Ti₂Ge₂SbTe (P4mm) by a learned potential, harmonic, on a structure that the potential relaxed and DFT didn't => lowest Γ-point optical phonon frequency from a machine-learned potential (negative if imaginary) 95 1/cm, ω_max(Γ) (MLIP, no LO-TO splitting) 270 1/cm, lowest vibrational wavenumber among modes that double the unit cell (machine-learned force field, negative when imaginary) 55 1/cm, most negative phonon frequency (MLIP, 0 if no imaginary modes) 0 1/cm, highest phonon frequency from a machine-learned interatomic potential 278 1/cm, average vibrational frequency calculated with a machine-learned force field 173 1/cm
NaHg2 (P6222) by a learned potential, harmonic, on a structure that the potential relaxed and DFT didn't => lowest Γ-point optical phonon frequency from a machine-learned potential (negative if imaginary) -20 1/cm, ω_max(Γ) (MLIP, no LO-TO splitting) 174 1/cm, lowest vibrational wavenumber among modes that double the unit cell (machine-learned force field, negative when imaginary) -16 1/cm, most negative phonon frequency (MLIP, 0 if no imaginary modes) -20 1/cm, highest phonon frequency from a machine-learned interatomic potential 175 1/cm
Pd₅GaSb (P4/mmm) by a learned potential, harmonic, on a structure that the potential relaxed and DFT didn't => lowest Γ-point optical phonon frequency from a machine-learned potential (negative if imaginary) 93 1/cm, ω_max(Γ) (MLIP, no LO-TO splitting) 238 1/cm, lowest vibrational wavenumber among modes that double the unit cell (machine-learned force field, negative when imaginary) -36 1/cm, most negative phonon frequency (MLIP, 0 if no imaginary modes) -36 1/cm, highest phonon frequency from a machine-learned interatomic potential 274 1/cm
Ca₇Mg₂W₃O₁₈ (P1̄) by a learned potential, harmonic, on a structure that the potential relaxed and DFT didn't => lowest Γ-point optical phonon frequency from a machine-learned potential (negative if imaginary) 69 1/cm, ω_max(Γ) (MLIP, no LO-TO splitting) 853 1/cm, lowest vibrational wavenumber among modes that double the unit cell (machine-learned force field, negative when imaginary) -40 1/cm, most negative phonon frequency (MLIP, 0 if no imaginary modes) -40 1/cm, highest phonon frequency from a machine-learned interatomic potential 855 1/cm
Ba₂PbZrO₆ (P4/nbm) by a learned potential, harmonic, on a structure that the potential relaxed and DFT didn't => lowest Γ-point optical phonon frequency from a machine-learned potential (negative if imaginary) 42 1/cm, ω_max(Γ) (MLIP, no LO-TO splitting) 803 1/cm, lowest vibrational wavenumber among modes that double the unit cell (machine-learned force field, negative when imaginary) 27 1/cm, most negative phonon frequency (MLIP, 0 if no imaginary modes) 0 1/cm, highest phonon frequency from a machine-learned interatomic potential 803 1/cm, average vibrational frequency calculated with a machine-learned force field 273 1/cm
LiAgTe (P4/nmm), element: Ag by PET-OMAD, harmonic (on a structure that the potential relaxed and DFT didn't) => lowest Γ-point optical phonon frequency from a machine-learned potential (negative if imaginary) -26 1/cm, ω_max(Γ) (MLIP, no LO-TO splitting) 306 1/cm, lowest vibrational wavenumber among modes that double the unit cell (machine-learned force field, negative when imaginary) -28 1/cm, most negative phonon frequency (MLIP, 0 if no imaginary modes) -28 1/cm, highest phonon frequency from a machine-learned interatomic potential 339 1/cm
Ir2BeSi (Fm-3m) by a learned potential, harmonic, on a structure that the potential relaxed and DFT didn't => lowest Γ-point optical phonon frequency from a machine-learned potential (negative if imaginary) 176 1/cm, ω_max(Γ) (MLIP, no LO-TO splitting) 381 1/cm, lowest vibrational wavenumber among modes that double the unit cell (machine-learned force field, negative when imaginary) 82 1/cm, most negative phonon frequency (MLIP, 0 if no imaginary modes) 0 1/cm, highest phonon frequency from a machine-learned interatomic potential 521 1/cm, average vibrational frequency calculated with a machine-learned force field 249 1/cm
lithium tetrafluoroborate (LiBF₄) (P2₁/m) by a learned potential, harmonic, on a structure that the potential relaxed and DFT didn't => lowest Γ-point optical phonon frequency from a machine-learned potential (negative if imaginary) -108 1/cm, ω_max(Γ) (MLIP, no LO-TO splitting) 1188 1/cm, lowest vibrational wavenumber among modes that double the unit cell (machine-learned force field, negative when imaginary) -108 1/cm, most negative phonon frequency (MLIP, 0 if no imaginary modes) -108 1/cm, highest phonon frequency from a machine-learned interatomic potential 1221 1/cm
SrMg₄Sn₃ (P4/mmm), element: Sr by a learned potential, harmonic, on a structure that the potential relaxed and DFT didn't => lowest Γ-point optical phonon frequency from a machine-learned potential (negative if imaginary) 38 1/cm, ω_max(Γ) (MLIP, no LO-TO splitting) 268 1/cm, lowest vibrational wavenumber among modes that double the unit cell (machine-learned force field, negative when imaginary) 26 1/cm, most negative phonon frequency (MLIP, 0 if no imaginary modes) 0 1/cm, highest phonon frequency from a machine-learned interatomic potential 273 1/cm, average vibrational frequency calculated with a machine-learned force field 149 1/cm
CePdN (P4/nmm) by a learned potential, harmonic, on a structure that the potential relaxed and DFT didn't => lowest Γ-point optical phonon frequency from a machine-learned potential (negative if imaginary) 46 1/cm, ω_max(Γ) (MLIP, no LO-TO splitting) 531 1/cm, lowest vibrational wavenumber among modes that double the unit cell (machine-learned force field, negative when imaginary) -21 1/cm, most negative phonon frequency (MLIP, 0 if no imaginary modes) -21 1/cm, highest phonon frequency from a machine-learned interatomic potential 663 1/cm
TiIrH₃ (Cmcm), element: H by PET-MAD, harmonic (on a structure that the potential relaxed and DFT didn't) => lowest Γ-point optical phonon frequency from a machine-learned potential (negative if imaginary) 104 1/cm, ω_max(Γ) (MLIP, no LO-TO splitting) 2012 1/cm, lowest vibrational wavenumber among modes that double the unit cell (machine-learned force field, negative when imaginary) 40 1/cm, most negative phonon frequency (MLIP, 0 if no imaginary modes) 0 1/cm, highest phonon frequency from a machine-learned interatomic potential 2038 1/cm, average vibrational frequency calculated with a machine-learned force field 700 1/cm
BaPd2As2 (P4/mmm), element: Pd by a learned potential, harmonic, on a structure that the potential relaxed and DFT didn't => lowest Γ-point optical phonon frequency from a machine-learned potential (negative if imaginary) 85 1/cm, ω_max(Γ) (MLIP, no LO-TO splitting) 227 1/cm, lowest vibrational wavenumber among modes that double the unit cell (machine-learned force field, negative when imaginary) 38 1/cm, most negative phonon frequency (MLIP, 0 if no imaginary modes) 0 1/cm, highest phonon frequency from a machine-learned interatomic potential 237 1/cm, average vibrational frequency calculated with a machine-learned force field 123 1/cm
KNaAl2B2O7 (C2) by a learned potential, harmonic, on a structure that the potential relaxed and DFT didn't => lowest Γ-point optical phonon frequency from a machine-learned potential (negative if imaginary) 53 1/cm, ω_max(Γ) (MLIP, no LO-TO splitting) 1311 1/cm, lowest vibrational wavenumber among modes that double the unit cell (machine-learned force field, negative when imaginary) -15 1/cm, highest phonon frequency from a machine-learned interatomic potential 1437 1/cm
K₆BaP₈O₂₀ (C2/m) by a learned potential, harmonic, on a structure that the potential relaxed and DFT didn't => lowest Γ-point optical phonon frequency from a machine-learned potential (negative if imaginary) -29 1/cm, ω_max(Γ) (MLIP, no LO-TO splitting) 1344 1/cm, lowest vibrational wavenumber among modes that double the unit cell (machine-learned force field, negative when imaginary) -47 1/cm, most negative phonon frequency (MLIP, 0 if no imaginary modes) -47 1/cm, highest phonon frequency from a machine-learned interatomic potential 1348 1/cm
RbMg₄PbBi₂ (P4/mmm), element: Rb by PET-MAD, harmonic (on a structure that the potential relaxed and DFT didn't) => lowest Γ-point optical phonon frequency from a machine-learned potential (negative if imaginary) 48 1/cm, ω_max(Γ) (MLIP, no LO-TO splitting) 238 1/cm, lowest vibrational wavenumber among modes that double the unit cell (machine-learned force field, negative when imaginary) 18 1/cm, most negative phonon frequency (MLIP, 0 if no imaginary modes) 0 1/cm, highest phonon frequency from a machine-learned interatomic potential 269 1/cm, average vibrational frequency calculated with a machine-learned force field 130 1/cm
Sc2InAl (Fm-3m) by PET-OMat, harmonic, on a structure that the potential relaxed and DFT didn't => lowest Γ-point optical phonon frequency from a machine-learned potential (negative if imaginary) 167 1/cm, ω_max(Γ) (MLIP, no LO-TO splitting) 242 1/cm, lowest vibrational wavenumber among modes that double the unit cell (machine-learned force field, negative when imaginary) 31 1/cm, most negative phonon frequency (MLIP, 0 if no imaginary modes) 0 1/cm, highest phonon frequency from a machine-learned interatomic potential 281 1/cm, average vibrational frequency calculated with a machine-learned force field 166 1/cm
trisodium phosphate (Na₃PO₄) (Pnma) by a learned potential, harmonic, on a structure that the potential relaxed and DFT didn't => lowest Γ-point optical phonon frequency from a machine-learned potential (negative if imaginary) 40 1/cm, lowest vibrational wavenumber among modes that double the unit cell (machine-learned force field, negative when imaginary) -26 1/cm, most negative phonon frequency (MLIP, 0 if no imaginary modes) -34 1/cm, highest phonon frequency from a machine-learned interatomic potential 1132 1/cm
Ca₃In₂P₄ (Pnnm) by a learned potential, harmonic, on a structure that the potential relaxed and DFT didn't => lowest Γ-point optical phonon frequency from a machine-learned potential (negative if imaginary) 45 1/cm, ω_max(Γ) (MLIP, no LO-TO splitting) 345 1/cm, lowest vibrational wavenumber among modes that double the unit cell (machine-learned force field, negative when imaginary) 29 1/cm, most negative phonon frequency (MLIP, 0 if no imaginary modes) 0 1/cm, highest phonon frequency from a machine-learned interatomic potential 362 1/cm, average vibrational frequency calculated with a machine-learned force field 195 1/cm
BaPt2Al2 (I4/mmm) by a learned potential, harmonic, on a structure that the potential relaxed and DFT didn't => lowest Γ-point optical phonon frequency from a machine-learned potential (negative if imaginary) 97 1/cm, ω_max(Γ) (MLIP, no LO-TO splitting) 298 1/cm, lowest vibrational wavenumber among modes that double the unit cell (machine-learned force field, negative when imaginary) 47 1/cm, most negative phonon frequency (MLIP, 0 if no imaginary modes) 0 1/cm, highest phonon frequency from a machine-learned interatomic potential 329 1/cm, average vibrational frequency calculated with a machine-learned force field 161 1/cm
MgBeSi (P6₃/mmc), element: Mg by a learned potential, harmonic, on a structure that the potential relaxed and DFT didn't => lowest Γ-point optical phonon frequency from a machine-learned potential (negative if imaginary) 142 1/cm, ω_max(Γ) (MLIP, no LO-TO splitting) 594 1/cm, lowest vibrational wavenumber among modes that double the unit cell (machine-learned force field, negative when imaginary) 78 1/cm, most negative phonon frequency (MLIP, 0 if no imaginary modes) 0 1/cm, highest phonon frequency from a machine-learned interatomic potential 611 1/cm, average vibrational frequency calculated with a machine-learned force field 297 1/cm
Zr5Sb3Se (P63/mcm) by a learned potential, harmonic, on a structure that the potential relaxed and DFT didn't => lowest Γ-point optical phonon frequency from a machine-learned potential (negative if imaginary) 66 1/cm, ω_max(Γ) (MLIP, no LO-TO splitting) 295 1/cm, lowest vibrational wavenumber among modes that double the unit cell (machine-learned force field, negative when imaginary) 53 1/cm, most negative phonon frequency (MLIP, 0 if no imaginary modes) 0 1/cm, highest phonon frequency from a machine-learned interatomic potential 295 1/cm, average vibrational frequency calculated with a machine-learned force field 151 1/cm
CsMgIrCl₆ (Imma), element: Cs by a learned potential, harmonic, on a structure that the potential relaxed and DFT didn't => lowest Γ-point optical phonon frequency from a machine-learned potential (negative if imaginary) -9 1/cm, ω_max(Γ) (MLIP, no LO-TO splitting) 395 1/cm, lowest vibrational wavenumber among modes that double the unit cell (machine-learned force field, negative when imaginary) -44 1/cm, most negative phonon frequency (MLIP, 0 if no imaginary modes) -44 1/cm, highest phonon frequency from a machine-learned interatomic potential 399 1/cm
HfZrN (Cmmm) by a learned potential, harmonic, on a structure that the potential relaxed and DFT didn't => lowest Γ-point optical phonon frequency from a machine-learned potential (negative if imaginary) 36 1/cm, ω_max(Γ) (MLIP, no LO-TO splitting) 571 1/cm, lowest vibrational wavenumber among modes that double the unit cell (machine-learned force field, negative when imaginary) 79 1/cm, most negative phonon frequency (MLIP, 0 if no imaginary modes) 0 1/cm, highest phonon frequency from a machine-learned interatomic potential 571 1/cm, average vibrational frequency calculated with a machine-learned force field 279 1/cm
KCuS (P2₁/m), element: Cu by PET-OMAD, harmonic (on a structure that the potential relaxed and DFT didn't) => lowest Γ-point optical phonon frequency from a machine-learned potential (negative if imaginary) 66 1/cm, ω_max(Γ) (MLIP, no LO-TO splitting) 421 1/cm, lowest vibrational wavenumber among modes that double the unit cell (machine-learned force field, negative when imaginary) -8 1/cm, highest phonon frequency from a machine-learned interatomic potential 426 1/cm